Simulation summary

## reaction Ru(EtCp)2* + O* → Ru(cyclo[C(CH2CH3)CCHCHCH])(EtCp)* + OH* on Ru(10-15) precovered with 5.9 O per nm², 1.69 nm² cell
r²SCAN+rVV10//rev-vdW-DF2 results
remark: the same calculation in rev-vdW-DF2 missed its lab check on clean surfaces' barriers; the search may have missed a lower arrangement of the layer; the clean surface's cell may differ in width
energy of the transition state less that on the clean surface, both relative to the gas: 2.17 eV

## reaction Mo(PhEt)2* → Mo(cyclo[C(CHCH3)CHCHCHCHCH])(PhEt)* + H* on Mo(110) precovered with 9.1 CO per nm², 1.75 nm² cell, PhEt: ethylbenzene
optB88-vdW//rev-vdW-DF2 results
remark: the same calculation in rev-vdW-DF2 missed its lab check on clean surfaces' barriers; it binds differently on the clean surface
energy of the transition state less that on the clean surface, both relative to the gas: 0.34 eV

## H2O2* → OOH* + H* on Rh(111) precovered with 1.3 hfac nm⁻², 1.57 nm² cell, hfac: hexafluoroacetylacetonate
r²SCAN+rVV10//rev-vdW-DF2 results
remark: the same calculation in rev-vdW-DF2 missed its lab check on clean surfaces' barriers; only an estimate, as no saddle converged; the slab's lower magnetic state isn't used; a reactant or product has no intact minimum; the clean surface's value is doubtful; the clean surface's cell may differ in width
energy of the transition state less that on the clean surface, both relative to the gas: 0.06 eV

## reaction IrCp(CO)2* → IrCp(CO)* + CO* on Ir(111) precovered with 3.7 NH per nm², 1.61 nm² cell
rev-vdW-DF2 results
remark: this method missed its lab check on clean surfaces' barriers; the layer has a lower arrangement that the search missed; the search may have missed a lower arrangement of the layer; it binds differently on the clean surface
energy of the transition state less that on the clean surface, both relative to the gas: 0.78 eV